DFT results

| Formula | Case | Functional | Remark | Closest H···H contact between the adsorbed molecule and the inhibitor layer [Å] | h(Ru) of the precursor above the uppermost heavy atom of the unperturbed layer [Å] | net molecular charge in the adsorbed state (Bader partitioning) [e] |
|---|---|---|---|---|---|---|
| bare Ru(0001) surface | (1-ethyl-1,4-cyclohexadiene)(ethylbenzene)ruthenium adsorbed on a full inhibitor layer of 3-hexyne (bound by hexyne → C6H9* + ½ H2; 3.2 per nm²), less one molecule per cell,, lateral cell area: 1.57 nm² | r2SCAN+rVV10 | - | 2.10 | 3.0 | 0.00 |
| clean TiN(100) | (1-ethyl-1,4-cyclohexadiene)(ethylbenzene)ruthenium adsorbed on a full inhibitor layer of acetic acid (bound by AcOH → C2H3O2* + ½ H2; 5.6 per nm²), lateral cell area: 1.78 nm² | r2SCAN+rVV10 | its electronic state is in doubt | 2.07 | 2.8 | 0.03 |